crystal	symmetry	system	theory	result	experiment
In3AlSe6	Cm, No. 8	point defect Hg_In (4-fold site), 1 out of 12	r²SCAN+D3(BJ)	calculated maximum gap around the Fermi energy 0.782 eV; calculated gap between the highest occupied and lowest unoccupied levels 0.000 eV	-
InGaAl6N8	P3m1, No. 156	-	HSE06 hybrid DFT	calculated maximum gap around the Fermi energy 2.315 eV; calculated gap between the highest occupied and lowest unoccupied levels 2.315 eV	-
InAlPSb	Pmc2_1, No. 26	neutral point defect V_Al, supercell of 32 atoms	DFT (PBEsol)	calculated maximum gap around the Fermi energy 0.441 eV; calculated gap between the highest occupied and lowest unoccupied levels 0.000 eV	-
quartz (silica)	P3_221, No. 154	-	HSE06 hybrid DFT	calculated maximum gap around the Fermi energy 7.810 eV; calculated gap between the highest occupied and lowest unoccupied levels 7.810 eV	band gap 8.9 eV (hexagonal, direct)
strontium stannate (SrSnO3)	Imma, No. 74	point defect Y_Sr, 1 out of 6	HSE06 hybrid DFT	calculated maximum gap around the Fermi energy 3.099 eV; calculated gap between the highest occupied and lowest unoccupied levels 0.000 eV	undoped SrSnO3 (perovskite, Pnma): optical gap 4.06 eV
CsRbTe3	Cc, No. 9	point defect Se_Te (5-fold site), 1 out of 18	BLYP	calculated maximum gap around the Fermi energy 0.517 eV; calculated gap between the highest occupied and lowest unoccupied levels 0.517 eV	-
AlBrI2	Cm	neutral I-on-Br antisite, 36-atom cell	DD-PBE0	calculated maximum gap around the Fermi energy 4.443 eV; calculated gap between the highest occupied and lowest unoccupied levels 4.443 eV	-
bismuth oxytelluride (Bi2O2Te)	I4/mmm, No. 139	point defect Mn_Bi, 1 out of 10	r2SCAN meta-GGA	calculated maximum gap around the Fermi energy 0.282 eV; calculated gap between the highest occupied and lowest unoccupied levels 0.282 eV	-
SrCaCr2O8	I-4m2, No. 119	neutral point defect V_O (site 2 of 2), supercell of 36 atoms	HSE06 hybrid DFT	calculated maximum gap around the Fermi energy 1.982 eV; calculated gap between the highest occupied and lowest unoccupied levels 1.982 eV; net μ_spin per cell 2 μ_B; maximum spin magnetic moment on a single atom 1.476 μ_B	-
chalcopyrite zinc tin phosphide	-	point defect Cu_Zn, 1 out of 8	DFT (PBEsol)	calculated maximum gap around the Fermi energy 0.672 eV; calculated gap between the highest occupied and lowest unoccupied levels 0.000 eV	ZnSnP2 (chalcopyrite, I-42d): band gap 1.45 eV (300 K, direct, undoped)
KReO4	C2/c	Cs substituting for K, 1 in 4	LAK	calculated maximum gap around the Fermi energy 4.506 eV; calculated gap between the highest occupied and lowest unoccupied levels 4.506 eV	-
Mn2GeBr6	C2/m, No. 12	point defect S_Br (next to 2 Ge and 1 Mn), 1 out of 24	PBE0-1/3	calculated maximum gap around the Fermi energy 2.826 eV; calculated gap between the highest occupied and lowest unoccupied levels 2.125 eV; net μ_spin per cell 39 μ_B; maximum spin magnetic moment on a single atom 4.594 μ_B	-